Computed values

Crystal & Symmetry & Case & Functional & Remark & ⁶⁹Ga isotropic hyperfine coupling [MHz] & Anisotropic part (A∥ − a_iso)/2 of the ⁶⁹Ga hyperfine interaction [MHz] \\
\hline
gallium nitride GaN & - & complex of sulfur incorporated on the nitrogen sublattice and lithium incorporated on the gallium sublattice, charge 0, spin 1/2, about Cs symmetry, nucleus: Ga with 4 N at 1.93 to 1.94 Å, 1.94 Å from the atom with the most spin, mean of 2 alike & DD-PBE0 on HSE06 geometries & the isotropic part lacks core polarization & -97.1 & 0.94 \\
β-Ga2O3 & #12 & complex of lithium incorporated on the gallium sublattice and fluorine incorporated on the oxygen sublattice, charge +1, spin 1, on the Ga site with 4 O at a mean 1.84 Å and the O site with 3 Ga at a mean 1.91 Å, about Cs symmetry, nucleus: Ga with 4 O at 1.83 to 1.86 Å, 3.27 Å from the atom with the most spin & HSE06 & the isotropic part lacks core polarization & -18.8 & 0.41 \\
gallium phosphide GaP & - & complex of a vacancy on the gallium sublattice and tellurium incorporated on the phosphorus sublattice, charge -1, spin 1/2, about Cs symmetry, nucleus: Ga with 4 P at 2.35 to 2.38 Å, 2.35 Å from the atom with the most spin & DD-PBE0 on HSE06 geometries & the isotropic part lacks core polarization & -40.7 & -1.21 \\
gallium arsenide GaAs & - & complex of antisite gallium on the arsenic sublattice and antisite gallium on the arsenic sublattice, charge -1, spin 1/2, about C1 symmetry, nucleus: Ga with 4 As at 2.44 to 2.46 Å, 6.13 Å from the atom with the most spin & DD-PBE0 on HSE06 geometries & sensitive to the k-mesh; the isotropic part lacks core polarization & 51.8 & 10.3 \\
hafnium zirconium oxide HfZrO4 & #7 & complex of gallium incorporated on the hafnium sublattice and aluminum incorporated on the zirconium sublattice, polar orthorhombic phase, Hf and Zr in alternate (001) planes, charge -1, spin 1/2, about C1 symmetry, nucleus: Ga with 5 O at 1.92 to 2.12 Å, part of the defect, 2.31 Å from the atom with the most spin & DD-PBE0 on HSE06 geometries & this charge is never the stable one; the isotropic part lacks core polarization & -22.5 & -0.25 \\
alpha-Al2O3 & - & complex of gallium incorporated on the aluminum sublattice and gallium incorporated on the aluminum sublattice, charge +1, spin 1/2, about C1 symmetry, nucleus: Ga with 5 O at 1.84 to 2.04 Å, part of the defect, 2.39 Å from the atom with the most spin & HSE06 & the isotropic part lacks core polarization & -57.4 & 1.67 \\
magnesium oxide MgO & - & complex of nitrogen incorporated on the oxygen sublattice and gallium incorporated on the magnesium sublattice, charge -1, spin 1/2, about C4v symmetry, nucleus: Ga with 1 N at 1.90 Å and 4 O at 2.22 Å, part of the defect and with the most spin & DD-PBE0 on HSE06 geometries & this charge is never the stable one; the isotropic part lacks core polarization & 6527 & 52.0 \\